When Ba(PF₆)₂ [P1, #1] is calculated with DFT-HSE06, the computed E_g (direct) is 10.07 eV and the computed E_g (with SOC) is 10.04 eV.
We ran r²SCAN+rVV10 on K₃AsBr₆ [P2₁/c, #14] and found that its m_e* is 2.00 mₑ.
When CsGdMgS₃ [Cmcm, #63] is calculated with r²SCAN+rVV10, the hole effective mass along a is 2.1 mₑ, the hole effective mass along b is 3.8 mₑ and the effective hole mass along the crystallographic c axis is 12 mₑ.
When BiCrPaO6 [P-31c] is calculated with DFT-r2SCAN, the electron DOS mass m_de is 9.5 mₑ, the CB effective density of states at 300 K is 7.3e+20 per cm³, the E(next same-spin CB) − E(lowest CB) is 1.31 eV, the valence-band hole effective mass is 7.3 mₑ, the density-of-states mass m_d* for holes is 8.1 mₑ and the N_V (300 K) is 5.8e+20 per cm³.
We ran DFT-r2SCAN on Mg₅Pd₆Sn [Cmmm, #65] and found that its reflectance at 450 nm is 39 %, its reflectance at 550 nm is 58 %, its reflectance at 633 nm is 71 % and its reflectance at 650 nm is 74 %.
When C₁₇H₁₃F₃O₂S [P-1, #2] is calculated with r²SCAN+rVV10, the mean Bader basin volume V_Bader of C is 10.2 Å^3, the mean Bader basin volume V_Bader of H is 6.3 Å^3, the mean Bader basin volume V_Bader of O is 17.8 Å^3, the mean Bader basin volume V_Bader of S is 24.1 Å^3 and the mean Bader basin volume V_Bader of F is 15.4 Å^3.
We ran DFT-r2SCAN on Ni₅CuGe₂ [Pbam, #55] and found that its interband imaginary permittivity ε″ at 0.5 eV is 17, its interband imaginary permittivity ε″ at 0.75 eV is 31, its interband imaginary permittivity ε″ at 1 eV is 64, its interband imaginary permittivity ε″ at 1.25 eV is 67, its interband imaginary permittivity ε″ at 1.5 eV is 45 and its interband imaginary permittivity ε″ at 2 eV is 20.
We ran DFT-r2SCAN on La₄RhGe [C2/c, #15] and found that its CIELAB lightness L* is 79, its colour parameter a* is -1, its CIE 1976 b* coordinate is 4 and its CIE 1976 a,b chroma is 4.
When SrMg₅Au₂ [Immm, #71] is calculated with DFT-r2SCAN, the computed E_g (with SOC) is 0.00 eV.
When Sr₃Ca [Pm-3m, #221] is calculated with DFT-r2SCAN, the interband imaginary permittivity ε″ at 0.5 eV is 50, the interband imaginary permittivity ε″ at 0.75 eV is 29, the interband imaginary permittivity ε″ at 1 eV is 24, the interband imaginary permittivity ε″ at 1.25 eV is 16, the interband imaginary permittivity ε″ at 1.5 eV is 11 and the interband imaginary permittivity ε″ at 2 eV is 4.4.
When Au₅GaBi [P4/mmm, #123] is calculated with DFT-r2SCAN, the avg. Bader charge (Au) is -0.28 e, the avg. Bader charge (Ga) is 0.72 e and the avg. Bader charge (Bi) is 0.66 e.
When YVSe₂S₂ [P-1, #2] is calculated with r²SCAN+rVV10, the modulus of rigidity is 10.6 GPa, the modulus of elasticity is 27.3 GPa, the Poisson ratio (ν) is 0.28, the crystallographic density D_x is 3.91 g/cm³, the bulk modulus B is 19.3 GPa and the Ranganathan–Ostoja-Starzewski anisotropy index is 2.0.
When AgCoPaO₄ [Imma, #74] is calculated with r²SCAN+U shifted to the HSE06 gap, the threshold energy for direct absorption of 1 per micrometer is 3.43 eV, the computed optical absorption onset relative to E_g is 0.19 eV, the threshold energy for direct absorption of 10 per micrometer is 4.01 eV, the direct optical absorption coefficient α at λ = 589 nm is 0.00 per μm and the ideal solar cell efficiency η (thickness L = 0.5 μm, direct absorption) is 1.5 %.
When In [Fmmm, #69] is calculated with DFT-r2SCAN, the spectral extent of optical hyperbolicity is 0.00 eV and the ⟨ε_2^inter⟩ (800–2500 nm) is 45.
We ran r²SCAN+U+rVV10 on CaCo₂Mn₄O₁₂ [P1, #1] and found that its computed E_g is 2.05 eV.
We ran DFT-r2SCAN on CsVO₂(SO₄) [Pbcm, #57] and found that its number of electrons in occupied 2p states per O atom is 4.8 and its DOS-weighted average of E − E_VBM over occupied O 2p states is -2.53 eV.